Calculated properties

- TiO$_2$:Al (rutile, 2 Al_Ti + 1 V_O in 24 f.u.), lowest arrangement found, stress-free, space group Amm2, the ideal rutile cell's axes a ≤ b: r²SCAN+rVV10 (remark: not checked against measurements; functionals disagree on whether it's polar; the cell is polar, so this may be a frozen ferroelectric's response; undoped rutile TiO2 comes out much too soft; includes local shifts around the defects) ionic polarization from formal charges 2.5 μC/cm²